Task: estimate the DFT (PBEsol) result for a nanosheet of BiSbTe3 (+4% uniaxial strain along a shortest lattice vector).
Answer: computed minimum direct energy gap 0.791 eV

Task: estimate the rSCAN result for cubic BeHg3S4 (P-43m) (at 1 GPa).
Answer: orientationally averaged effective hole mass (harmonic average) 0.867 m0 and median optical transition energy E_med 4.841 eV